Nb8Ag [I4/mmm] / PBEsol+DMFT / maximum PM-phase persistent d-shell moment: 0.124 μB / largest unscreened (instantaneous) d-shell local moment: 1.757 μB / mass enhancement factor: 1.118
Ag2GeCdCl6 [R3] / DFT-PBEsol / c13: 41.82 GPa / c33: 53.85 GPa / c44: 9.96 GPa / Poisson's ratio (Voigt–Reuss–Hill average): 0.411 / longitudinal wave speed c_L in a polycrystal: 3.734 km s⁻¹ / transverse wave speed c_T in a polycrystalline solid: 1.453 km s⁻¹
sodium lithium tantalum sulfide NaLiTa₂S₄ [P-3m1] / DFT (r2SCAN) / average lattice thermal conductivity at 300 K: 13.15 W/(m·K) / lattice thermal conductivity perpendicular to the c axis at 300 K: 18.42 W/(m·K) / κ_L,c(300 K): 2.595 W/(m·K) / isotopically pure lattice thermal conductivity κ_pure at 300 K, averaged over x, y and z: 13.21 W/(m·K)
intermetallic AuCuCoSn [P3m1] / DFT-PBEsol / cell volume per atom: 16.6 Å³/atom
intermetallic ZrAg₅ [P4/mmm] / LDA (VWN) / DOS within ~0.2 eV of E_F: 0.479 states/eV per atom
YScAl2O6 [R-3] / DFT-PBEsol / reciprocal of the direction-averaged inverse hole effective mass: 1.230 m_0 / G_H: 88.33 GPa / Young's modulus (Voigt–Reuss–Hill average): 224.4 GPa / c11: 341.9 GPa / c12: 124.0 GPa / c13: 76.82 GPa
intermetallic Zr₅Al [Cmmm] / MS-PBEl / cell volume per atom: 21.8 Å³/atom
cesium sodium zinc fluoride Cs₂NaZnF₆ [Fm-3m] / DFT-PBEsol (remark: doubtful: the average over energy may be far from the value at the Fermi level itself, and can even change the other way) / DOS within ~0.2 eV of E_F: 0.954 states/eV per atom
copper silicide Cu₃Si [P6₃/mmc] / DFT (r2SCAN) / a-axis length: 5.139 Å / lattice constant c: 4.077 Å / theoretical density: 7.792 g/cc / mean nearest-neighbor separation: 2.514 Å
zinc hafnium tin oxide Zn₂HfSnO₆ [P2₁/c] / DFT (r2SCAN) / highest Gamma-point phonon wavenumber of the calculated cell: 729.8 cm-1
Ca₂LiOSb [P4/mmm] / DFT-PBEsol / calculated bandgap: 0.23 eV
intermetallic V₄MoAl [P4/mmm] / HISS / cell volume per atom: 13.6 Å³/atom
Cu₂MnSe₄Si [I-42m], -0.8% biaxial strain in the (001) plane / SevenNet-0 (machine-learned potential) / cell volume per atom: 22.0 Å³/atom
Ba2Al2O5 [C2/m] / DFT-PBEsol / static dielectric constant κ: 18.7
La₆N₂SSe₃ [C2] / DFT-PBEsol / cell volume per atom: 23.6 Å³/atom
GeSi [P-3m1], +1.5% biaxial strain in the (0001) plane / TPSS / strain energy per atom: -0.687 meV/atom / ⟨σ_∥⟩ (tension positive): 2.920 GPa